{"formula": "tetragonal Au₂GaLaTi", "sg": "I4̄m2", "xc": "PET-MAD-S 1.6 (machine-learned potential)", "Voigt–Reuss–Hill shear modulus [GPa]": 29.19, "aggregate Young's modulus Y (VRH) [GPa]": 80.27, "elastic tensor component C11 [GPa]": 129.8, "elastic tensor component C12 [GPa]": 95.92, "elastic tensor component C13 [GPa]": 87.08, "elastic tensor component C33 [GPa]": 166.8}
{"formula": "rhombohedral Cu₃Sc₄", "sg": "R3̄m", "xc": "SevenNet-l3i5 (machine-learned potential)", "Voigt–Reuss–Hill shear modulus [GPa]": 26.92, "aggregate Young's modulus Y (VRH) [GPa]": 73.07, "elastic tensor component C11 [GPa]": 119.1, "elastic tensor component C12 [GPa]": 70.44, "elastic tensor component C13 [GPa]": 69.41, "elastic tensor component C33 [GPa]": 112.3}
{"formula": "orthorhombic AsIn₂Sb", "sg": "Pmm2", "xc": "DFT-r2SCAN", "Voigt–Reuss–Hill shear modulus [GPa]": 25.07, "aggregate Young's modulus Y (VRH) [GPa]": 64.32, "polycrystalline Poisson's ratio ν (Hill average)": 0.283, "empirical Vickers hardness estimate [GPa]": 3.785, "longitudinal sound speed in the polycrystalline material [km/s]": 3.856, "polycrystalline transverse sound velocity [km/s]": 2.121}
{"formula": "tetragonal GaInN₂", "sg": "P4̄m2", "xc": "DFT-PBEsol", "Voigt–Reuss–Hill shear modulus [GPa]": 73.73, "aggregate Young's modulus Y (VRH) [GPa]": 191.4, "frequency of the highest optical mode at Γ in the computed cell [cm-1]": 611.2, "energy of mixing ΔE_mix (reference states: GaN and InN, both in space group F4̄3m) [meV atom⁻¹]": 46.85, "polycrystalline Poisson's ratio ν (Hill average)": 0.298, "longitudinal sound speed in the polycrystalline material [km/s]": 6.220}
{"formula": "monoclinic Cs₃Fr₂H₆Rb", "sg": "Cm", "xc": "DFT-PBEsol", "Voigt–Reuss–Hill shear modulus [GPa]": 7.67, "aggregate Young's modulus Y (VRH) [GPa]": 18.41, "polycrystalline Poisson's ratio ν (Hill average)": 0.200, "longitudinal sound speed in the polycrystalline material [km/s]": 2.188, "polycrystalline transverse sound velocity [km/s]": 1.340}
{"formula": "rhombohedral HfMo₂Ti₂", "sg": "R3̄m", "xc": "MACE-MPA-0 (machine-learned potential)", "Voigt–Reuss–Hill shear modulus [GPa]": 53.57, "aggregate Young's modulus Y (VRH) [GPa]": 143.6, "elastic tensor component C11 [GPa]": 211.3, "elastic tensor component C12 [GPa]": 109.2, "elastic tensor component C13 [GPa]": 119.2, "elastic tensor component C33 [GPa]": 233.5}
{"formula": "AlCoMoNi", "sg": "Pmmm", "xc": "SevenNet-0 (machine-learned potential)", "Voigt–Reuss–Hill shear modulus [GPa]": 59.16, "aggregate Young's modulus Y (VRH) [GPa]": 161.1, "polycrystalline Poisson's ratio ν (Hill average)": 0.362, "longitudinal sound speed in the polycrystalline material [km/s]": 5.913, "polycrystalline transverse sound velocity [km/s]": 2.751, "Debye temperature ΘD from the average sound velocity [K]": 394.6}
{"formula": "CdSnPAs", "sg": "Cc", "xc": "SevenNet-0 (machine-learned potential)", "Voigt–Reuss–Hill shear modulus [GPa]": 14.84, "aggregate Young's modulus Y (VRH) [GPa]": 40.49, "frequency of the highest optical mode at Γ in the computed cell [cm-1]": 303.1, "polycrystalline Poisson's ratio ν (Hill average)": 0.364, "longitudinal sound speed in the polycrystalline material [km/s]": 3.698, "polycrystalline transverse sound velocity [km/s]": 1.710}
{"formula": "triclinic HfPb₂Se₆Ti", "sg": "P1̄", "xc": "DFT-PBEsol", "Voigt–Reuss–Hill shear modulus [GPa]": 14.18, "aggregate Young's modulus Y (VRH) [GPa]": 37.11, "frequency of the highest optical mode at Γ in the computed cell [cm-1]": 274.1, "polycrystalline Poisson's ratio ν (Hill average)": 0.308, "longitudinal sound speed in the polycrystalline material [km/s]": 2.653, "polycrystalline transverse sound velocity [km/s]": 1.396}
{"formula": "rhombohedral Al₂CaZn", "sg": "R3̄m", "xc": "PET-OMAD-S (machine-learned potential)", "Voigt–Reuss–Hill shear modulus [GPa]": 29.14, "aggregate Young's modulus Y (VRH) [GPa]": 72.03, "elastic tensor component C11 [GPa]": 108.8, "elastic tensor component C12 [GPa]": 28.08, "elastic tensor component C13 [GPa]": 27.48, "elastic tensor component C33 [GPa]": 51.45}
{"formula": "hexagonal Co₂In₃Ti₃", "sg": "P6̄2m", "xc": "MACE-MPA-0 (machine-learned potential)", "Voigt–Reuss–Hill shear modulus [GPa]": 52.73, "aggregate Young's modulus Y (VRH) [GPa]": 138.3, "elastic tensor component C11 [GPa]": 208.1, "elastic tensor component C12 [GPa]": 105.3, "elastic tensor component C13 [GPa]": 78.55, "elastic tensor component C33 [GPa]": 169.2}
{"formula": "trigonal AlAsIn₂P₂", "sg": "P3̄m1", "xc": "PET-MAD-S 1.6 (machine-learned potential)", "Voigt–Reuss–Hill shear modulus [GPa]": 43.50, "aggregate Young's modulus Y (VRH) [GPa]": 110.8, "elastic tensor component C11 [GPa]": 139.3, "elastic tensor component C12 [GPa]": 54.74, "elastic tensor component C13 [GPa]": 54.09, "elastic tensor component C33 [GPa]": 130.0}